Simulation summary

Calculations on the (10-10) w-boron nitride surface (P6$_3$mc) (4.4 Å slab) with PBEsol yield an electron affinity χ of 1.23 eV. When BN (cubic, F-43m) is measured, the electron affinity is -0.3 eV. Calculations on a neutral In-on-Al antisite (site 2 of 2) in ordered In0.5Ga0.5AlO3 (Cm, No. 8) (relative to the pure elements, supercell of 30 atoms) with WC (remark: doubtful: it includes the strain energy of another functional's geometry) yield a formation enthalpy of 4.59 eV.